{"formula": "Y2ScAu2", "sg": "P4/mbm", "xc": "PBEsol", "density of states within about 0.2 eV of the Fermi energy [states/eV per atom]": 1.399, "elastic constant C11 [GPa]": 92.99, "elastic constant C12 [GPa]": 98.42, "elastic constant C13 [GPa]": 72.67, "elastic constant C33 [GPa]": 104.0, "elastic constant C44 [GPa]": 28.91}
{"formula": "(100) CaZn2Sn2 surface", "sg": "I4/mmm", "case": "9.0 Å thick layer", "xc": "WC", "density of states within about 0.2 eV of the Fermi energy [states/eV per atom]": 0.427}
{"formula": "(100) SrPtZn surface", "sg": "P4/nmm", "case": "10.8 Å thick layer", "xc": "vdW-DF-cx", "density of states within about 0.2 eV of the Fermi energy [states/eV per atom]": 0.377}
{"formula": "FeTa2S6", "sg": "C2/m", "case": "two-dimensional crystal, 2-layer slab", "xc": "SCAN+rVV10", "density of states within about 0.2 eV of the Fermi energy [states/eV per atom]": 0.149, "spin polarisation in the vicinity of the Fermi level [%]": -22.17, "largest atomic spin magnetic moment [Bohr magnetons]": 2.356}
{"formula": "(010) Ni3Cu7 surface", "sg": "C2/m", "case": "7.1 Å thick layer", "xc": "HSE06", "density of states within about 0.2 eV of the Fermi energy [states/eV per atom]": 0.274}
{"formula": "IrB3", "sg": "P63/mmc", "case": "(11-20) surface, 5.8 Å film", "xc": "r2SCAN", "remark": "doubtful", "density of states within about 0.2 eV of the Fermi energy [states/eV per atom]": 0.311}
{"formula": "Ni3GeSi2", "case": "film with its surfaces parallel to the (001) planes, approximately 8 Å in thickness, {101}-oriented in the parent tetragonal frame, palladium in place of the outermost nickel", "xc": "r2SCAN", "density of states within about 0.2 eV of the Fermi energy [states/eV per atom]": 0.421}
{"formula": "SrZnGa2", "sg": "Cmcm", "xc": "r2SCAN+SOC", "density of states within about 0.2 eV of the Fermi energy [states/eV per atom]": 0.319}